Task: estimate the HISS result for an O vacancy near the Al2O3/4H-SiC(0001) interface (0.5 Å into the amorphous Al2O3 from interface 2, the C face, (000-1), of 4H-SiC against Al2O3, at a site bonded to 1 Al + 1 C) (remark: one site in one model; the same calculation in HSE06 missed its lab check).
Answer: +1/0 trap level above the valence band edge of 4H-SiC 0.46 eV

Q: What does HISS give for a near-interface carbon interstitial in SiO2/4H-SiC(1-100) (interface 1, 5.7 Å inside the a-SiO2, the +2 charge state binding to 1 O and 1 Si, the -2 state to 1 O and 2 Si) (remark: one site in one model; a metastable level in HSE06; includes a wider rearrangement of the stack; the same calculation in HSE06 missed its lab check)?
A: The +2/+1 trap level above the valence band edge of 4H-SiC is 0.56 eV and the +1/0 trap level above the valence band edge of 4H-SiC is 0.77 eV.